Computed values

triclinic Si3GeN4O2 (space group P1) was studied in SevenNet-0 (machine-learned potential), where its K0 equals 117 GPa.
Within SevenNet-l3i5 (machine-learned potential), tetragonal TiVMnFe intermetallic (space group P4mm) is found to have a K0 of 188 GPa.